Simulation summary

formula  symmetry  system  theory  remark  mean nearest-neighbour distance [angstrom]  separation of the film's two opposite outermost atomic planes [angstrom]  closest atom–atom distance [angstrom]
Pt3Sn  P63/mmc  (10-10) surface, 9.8 Å film  r²SCAN  -  2.766  8.165  2.716
hexagonal Ca2NCl(11-20)  #194  3.6 Å thick film  HSE06  -  2.360  2.215  2.192
tetragonal HfNbMn2(110)  #123  6.5 Å thick film  PBEsol  -  2.585  4.595  2.493
Sc8InS4  I4/m  (101) surface, 6.9 Å film  r²SCAN  -  2.519  6.012  2.387
CsRb4F5  C2/m  (100) surface, 17.4 Å film  HSE06  -  2.733  16.12  2.572
cubic HfIrCuAl(110)  #216  11.0 Å thick film  r²SCAN  -  2.632  9.042  2.550
orthorhombic NbNiAs(100)  #62  12.5 Å thick film  r²SCAN  -  2.433  12.33  2.237
monoclinic SrAu2Sn2(010)  #11  6.9 Å thick film  r²SCAN  -  2.882  5.294  2.705
tetragonal ordered Ba0.5Sr0.25Ca0.25(110)  #99  16.9 Å thick film  r²SCAN  -  4.056  14.10  3.939
orthorhombic Pb2SnS3(010)  #59  12.4 Å thick film  HSE06  -  2.696  10.51  2.632
rhombohedral BaZrO3(10-10)  #167  5.1 Å thick film  HSE06  -  2.112  5.141  1.895
monoclinic Au3Ag8(100)  #12  8.7 Å thick film  r²SCAN  -  2.834  8.177  2.772
tetragonal CaPtCuGa2(100)  #119  8.2 Å thick film  r²SCAN  -  2.555  6.714  2.439
orthorhombic FeCo6Ni5(001)  #71  5.2 Å thick film  PBEsol  -  2.407  3.372  2.401
tetragonal HfFeGe(001)  #139  13.1 Å thick film  r²SCAN  -  2.606  10.99  2.547
Sr2CuOsO6  I4/m  (100) surface, 5.3 Å film  r²SCAN  -  1.902  5.784  1.723
VMoC  P3m1  (11-20) surface, 4.4 Å film  r²SCAN  -  1.995  3.082  1.957
RbSnCl3  P21/m  (100) surface, 11.0 Å film  HSE06  -  2.660  9.543  2.473
W5Mo  P4/mmm  (110) surface, 8.9 Å film  r²SCAN  -  2.673  6.620  2.655
SrCaO4  C2/m  (010) surface, 4.7 Å film  HSE06  -  1.771  2.456  1.470
cubic ReAl12(001)  #204  11.2 Å thick film  r²SCAN  -  2.659  10.02  2.615
hexagonal Fe2Si(10-10)  #189  5.6 Å thick film  r²SCAN  -  2.360  3.971  2.278
trigonal CuSnSb(11-20)  #156  4.0 Å thick film  PBEsol  -  2.678  3.698  2.555
perovskite GdTiO3(100)  -  11.2 Å thick film  PBEsol  doubtful  2.018  10.20  1.841